Task: estimate the optB88-vdW//rev-vdW-DF2 result for Si2H6(a) → SiH3SiH2(a) + H(a) on Si-terminated TaSi2(10-12) predosed to a coverage of 7.9 Br atoms/nm² (in-plane cell area 1.53 nm²) (remark: not checked against measurements; the surface itself rearranges; it may split as it lands; an adsorbed state may be short-lived; the layer has a lower arrangement that the search missed; may include a further rebuilding of the surface).
Answer: reaction energy (each species adsorbed separately) 0.67 eV

Task: estimate the r2SCAN+rVV10//rev-vdW-DF2 result for the reaction Hf(CH3O)(MeCp)(CH3)* → Hf(CH3O)(CH3)* + (MeCp)* on Si-terminated HfSi(210) (axes b < c < a) (remark: this method puts whole depositions too far uphill).
Answer: reaction energy (each species adsorbed separately) 1.24 eV